Calculated properties

Within LAK on r2SCAN geometries, an O atom (bonded to 2 In and 1 Ga; to 3 In without the defect; 2.16 Å from the defect) at an O vacancy (charge +2; the missing O was bonded to 1 In, 1 Ga and 1 Zn; nearest metals Ga at 1.8 Å, Zn at 1.8 Å, In at 2.2 Å, Zn at 2.8 Å and Zn at 3.3 Å) in InGaZnO4 in a low-density amorphous state at 5.53 g/cm³ (remark: such values missed their lab check; a learned potential made the glass) is found to have a ¹⁷O quadrupole coupling constant (C_Q) of 6.46 MHz.